formula & symmetry & functional & result \\
\hline
CdMgTe$_2$ & #160 & r²SCAN+rVV10 & rms vibrational amplitude of magnesium in the c direction at 298 K 0.146 Å; square root of the mean-square displacement (MSD) of Mg along an axis normal to c at 298 K 0.147 Å; rms vibrational amplitude of cadmium in the c direction at 298 K 0.157 Å; square root of the mean-square displacement (MSD) of Cd along an axis normal to c at 298 K 0.157 Å; rms vibrational amplitude of tellurium in the c direction at 298 K 0.135 Å; square root of the mean-square displacement (MSD) of Te along an axis normal to c at 298 K 0.136 Å \\
CsCaN$_3$O$_6$ & #146 & DFT-r2SCAN & rms vibrational amplitude of oxygen in the c direction at 298 K 0.168 Å; square root of the mean-square displacement (MSD) of O along an axis normal to c at 298 K 0.165 Å \\
Cu3(AsO4)2 & P-1 & DFT-r2SCAN & Cu rms displacement from equilibrium along a, ⟨u_a²⟩^(1/2), at 298 K 0.096 Å; rms displacement of Cu along the b axis at 298 K 0.112 Å; rms vibrational amplitude of copper in the c direction at 298 K 0.083 Å; As rms displacement from equilibrium along a, ⟨u_a²⟩^(1/2), at 298 K 0.071 Å; rms displacement of As along the b axis at 298 K 0.081 Å; rms vibrational amplitude of arsenic in the c direction at 298 K 0.072 Å \\
monoclinic Ca₂ScTaO₆ & P2₁/m & DFT-r2SCAN & Ca rms displacement from equilibrium along a, ⟨u_a²⟩^(1/2), at 298 K 0.083 Å; rms displacement of Ca along the b axis at 298 K 0.089 Å; rms vibrational amplitude of calcium in the c direction at 298 K 0.080 Å; Sc rms displacement from equilibrium along a, ⟨u_a²⟩^(1/2), at 298 K 0.064 Å; rms displacement of Sc along the b axis at 298 K 0.060 Å; rms vibrational amplitude of scandium in the c direction at 298 K 0.064 Å \\
MgCoF6 & R-3 & r²SCAN+U & rms vibrational amplitude of magnesium in the c direction at 298 K 0.084 Å; square root of the mean-square displacement (MSD) of Mg along an axis normal to c at 298 K 0.087 Å; rms vibrational amplitude of cobalt in the c direction at 298 K 0.070 Å; square root of the mean-square displacement (MSD) of Co along an axis normal to c at 298 K 0.074 Å; rms vibrational amplitude of fluorine in the c direction at 298 K 0.105 Å; square root of the mean-square displacement (MSD) of F along an axis normal to c at 298 K 0.103 Å \\
IrCs$_4$O$_4$ & #12 & DFT-r2SCAN & O rms displacement from equilibrium along a, ⟨u_a²⟩^(1/2), at 298 K 0.172 Å; rms displacement of O along the b axis at 298 K 0.115 Å; rms vibrational amplitude of oxygen in the c direction at 298 K 0.165 Å \\
W$_2$Mn$_2$LaSr$_3$O$_{12}$ & #1 & r²SCAN+U & O rms displacement from equilibrium along a, ⟨u_a²⟩^(1/2), at 298 K 0.091 Å; rms displacement of O along the b axis at 298 K 0.094 Å; rms vibrational amplitude of oxygen in the c direction at 298 K 0.093 Å \\
AlZn$_2$AsO$_6$ & #15 & DFT-r2SCAN & Zn rms displacement from equilibrium along a, ⟨u_a²⟩^(1/2), at 298 K 0.076 Å; rms displacement of Zn along the b axis at 298 K 0.076 Å; rms vibrational amplitude of zinc in the c direction at 298 K 0.075 Å; Al rms displacement from equilibrium along a, ⟨u_a²⟩^(1/2), at 298 K 0.072 Å; rms displacement of Al along the b axis at 298 K 0.059 Å; rms vibrational amplitude of aluminum in the c direction at 298 K 0.058 Å \\
wurtzite InAs & #186 & r²SCAN+rVV10 & rms vibrational amplitude of indium in the c direction at 298 K 0.110 Å; square root of the mean-square displacement (MSD) of In along an axis normal to c at 298 K 0.113 Å; rms vibrational amplitude of arsenic in the c direction at 298 K 0.099 Å; square root of the mean-square displacement (MSD) of As along an axis normal to c at 298 K 0.105 Å \\
HfSeS & #156 & r²SCAN+rVV10 & rms vibrational amplitude of hafnium in the c direction at 298 K 0.120 Å; square root of the mean-square displacement (MSD) of Hf along an axis normal to c at 298 K 0.078 Å; rms vibrational amplitude of selenium in the c direction at 298 K 0.098 Å; square root of the mean-square displacement (MSD) of Se along an axis normal to c at 298 K 0.086 Å; rms vibrational amplitude of sulfur in the c direction at 298 K 0.100 Å; square root of the mean-square displacement (MSD) of S along an axis normal to c at 298 K 0.087 Å \\
Sr$_3$GeTe$_4$ & #31 & r²SCAN+rVV10 & Sr rms displacement from equilibrium along a, ⟨u_a²⟩^(1/2), at 298 K 0.114 Å; rms displacement of Sr along the b axis at 298 K 0.117 Å; rms vibrational amplitude of strontium in the c direction at 298 K 0.117 Å; Ge rms displacement from equilibrium along a, ⟨u_a²⟩^(1/2), at 298 K 0.221 Å; rms displacement of Ge along the b axis at 298 K 0.142 Å; rms vibrational amplitude of germanium in the c direction at 298 K 0.142 Å \\
K$_2$(HCO$_3$)F·H$_2$O & #11 & DFT-r2SCAN & K rms displacement from equilibrium along a, ⟨u_a²⟩^(1/2), at 298 K 0.163 Å; rms displacement of K along the b axis at 298 K 0.157 Å; rms vibrational amplitude of potassium in the c direction at 298 K 0.175 Å; H rms displacement from equilibrium along a, ⟨u_a²⟩^(1/2), at 298 K 0.181 Å; rms displacement of H along the b axis at 298 K 0.218 Å; rms vibrational amplitude of hydrogen in the c direction at 298 K 0.173 Å \\
Cu$_2$GeSeS$_2$ & #44 & DFT-r2SCAN & Cu rms displacement from equilibrium along a, ⟨u_a²⟩^(1/2), at 298 K 0.118 Å; rms displacement of Cu along the b axis at 298 K 0.124 Å; rms vibrational amplitude of copper in the c direction at 298 K 0.129 Å; Ge rms displacement from equilibrium along a, ⟨u_a²⟩^(1/2), at 298 K 0.088 Å; rms displacement of Ge along the b axis at 298 K 0.088 Å; rms vibrational amplitude of germanium in the c direction at 298 K 0.090 Å \\
GaPtLa & #62 & DFT-r2SCAN & Ga rms displacement from equilibrium along a, ⟨u_a²⟩^(1/2), at 298 K 0.110 Å; rms displacement of Ga along the b axis at 298 K 0.095 Å; rms vibrational amplitude of gallium in the c direction at 298 K 0.094 Å \\
GaBa$_2$SbS$_5$ & #62 & r²SCAN+rVV10 & Sb rms displacement from equilibrium along a, ⟨u_a²⟩^(1/2), at 298 K 0.107 Å; rms displacement of Sb along the b axis at 298 K 0.111 Å; rms vibrational amplitude of antimony in the c direction at 298 K 0.110 Å; S rms displacement from equilibrium along a, ⟨u_a²⟩^(1/2), at 298 K 0.112 Å; rms displacement of S along the b axis at 298 K 0.112 Å; rms vibrational amplitude of sulfur in the c direction at 298 K 0.113 Å \\
Sc$_2$Se$_3$ & #11 & r²SCAN+rVV10 & Sc rms displacement from equilibrium along a, ⟨u_a²⟩^(1/2), at 298 K 0.103 Å; rms displacement of Sc along the b axis at 298 K 0.091 Å; rms vibrational amplitude of scandium in the c direction at 298 K 0.096 Å; Se rms displacement from equilibrium along a, ⟨u_a²⟩^(1/2), at 298 K 0.091 Å; rms displacement of Se along the b axis at 298 K 0.090 Å; rms vibrational amplitude of selenium in the c direction at 298 K 0.097 Å \\
monoclinic FeAsO$_4$ & - & r²SCAN+U & Fe rms displacement from equilibrium along a, ⟨u_a²⟩^(1/2), at 298 K 0.078 Å; rms displacement of Fe along the b axis at 298 K 0.076 Å; rms vibrational amplitude of iron in the c direction at 298 K 0.075 Å; As rms displacement from equilibrium along a, ⟨u_a²⟩^(1/2), at 298 K 0.073 Å; rms displacement of As along the b axis at 298 K 0.066 Å; rms vibrational amplitude of arsenic in the c direction at 298 K 0.076 Å \\
Ti$_2$CaSrN$_4$ & #99 & DFT-r2SCAN & rms vibrational amplitude of strontium in the c direction at 298 K 0.074 Å; square root of the mean-square displacement (MSD) of Sr along an axis normal to c at 298 K 0.082 Å; rms vibrational amplitude of calcium in the c direction at 298 K 0.081 Å; square root of the mean-square displacement (MSD) of Ca along an axis normal to c at 298 K 0.112 Å; rms vibrational amplitude of titanium in the c direction at 298 K 0.059 Å; square root of the mean-square displacement (MSD) of Ti along an axis normal to c at 298 K 0.062 Å \\
CsFe3(SeO3)2F6 & P-3m1 & r²SCAN+U & rms vibrational amplitude of oxygen in the c direction at 298 K 0.142 Å; square root of the mean-square displacement (MSD) of O along an axis normal to c at 298 K 0.114 Å; rms vibrational amplitude of fluorine in the c direction at 298 K 0.167 Å; square root of the mean-square displacement (MSD) of F along an axis normal to c at 298 K 0.133 Å \\
NaH$_4$PO$_8$S & #4 & r²SCAN+rVV10 & O rms displacement from equilibrium along a, ⟨u_a²⟩^(1/2), at 298 K 0.137 Å; rms displacement of O along the b axis at 298 K 0.147 Å; rms vibrational amplitude of oxygen in the c direction at 298 K 0.154 Å \\
GdBaF$_5$ & #15 & DFT-r2SCAN & Ba rms displacement from equilibrium along a, ⟨u_a²⟩^(1/2), at 298 K 0.086 Å; rms displacement of Ba along the b axis at 298 K 0.095 Å; rms vibrational amplitude of barium in the c direction at 298 K 0.102 Å; Gd rms displacement from equilibrium along a, ⟨u_a²⟩^(1/2), at 298 K 0.077 Å; rms displacement of Gd along the b axis at 298 K 0.079 Å; rms vibrational amplitude of gadolinium in the c direction at 298 K 0.077 Å \\
SrCa4Se5 & C2/m & r²SCAN+rVV10 & Sr rms displacement from equilibrium along a, ⟨u_a²⟩^(1/2), at 298 K 0.091 Å; rms displacement of Sr along the b axis at 298 K 0.089 Å; rms vibrational amplitude of strontium in the c direction at 298 K 0.091 Å; Ca rms displacement from equilibrium along a, ⟨u_a²⟩^(1/2), at 298 K 0.095 Å; rms displacement of Ca along the b axis at 298 K 0.095 Å; rms vibrational amplitude of calcium in the c direction at 298 K 0.096 Å \\
Bi$_2$MgBa$_2$ & #36 & r²SCAN+rVV10 & Bi rms displacement from equilibrium along a, ⟨u_a²⟩^(1/2), at 298 K 0.102 Å; rms displacement of Bi along the b axis at 298 K 0.117 Å; rms vibrational amplitude of bismuth in the c direction at 298 K 0.132 Å \\
MnNiCa$_2$O$_6$ & #149 & r²SCAN+U & rms vibrational amplitude of calcium in the c direction at 298 K 0.083 Å; square root of the mean-square displacement (MSD) of Ca along an axis normal to c at 298 K 0.075 Å; rms vibrational amplitude of nickel in the c direction at 298 K 0.062 Å; square root of the mean-square displacement (MSD) of Ni along an axis normal to c at 298 K 0.064 Å; rms vibrational amplitude of manganese in the c direction at 298 K 0.063 Å; square root of the mean-square displacement (MSD) of Mn along an axis normal to c at 298 K 0.066 Å \\